DFT results

With DFT-PBE, we obtain for the (111) surface plane of L12 Fe3Ge (8.3 Å thick) a density of electronic states g(E) within roughly 0.2 eV on either side of the Fermi level of 0.655 states/eV per atom, a spin polarisation of the electronic states near the Fermi level of -55.75 % and a largest atomic spin magnetic moment of 2.305 μ_B.

With PET-MAD-S 1.6 (machine-learned potential), we obtain for ScInN2 (P4/mmm) an E_f of -1.05 eV atom⁻¹.